Formula, Symmetry, Method, Largest on-site spin moment [μ_B]
RbCa₂V₃O₁₀, P4/mmm, r²SCAN, 0.000